Simulation summary

According to r²SCAN, Tb2Co2I (space group P63/mmc) has a unscreened plasma energy of free electrons of 2.48 eV, a least unscreened plasma energy over polarisations of 1.16 eV, a lowest plasmon of 14.84 eV, a sunlight absorbed by an opaque piece of 55 %, a daylight through a 10 nm film of 33 % and a width of hyperbolic range of 0.00 eV.
At the r²SCAN level, Pd1 Rh1 Sn1 Zr1 (space group F-43m) shows a unscreened plasma energy of free electrons of 3.65 eV, a lowest plasmon of 14.38 eV, a sunlight absorbed by an opaque piece of 51 %, a daylight through a 10 nm film of 25 % and a mean interband ε2 from 800 to 2500 nm of 25.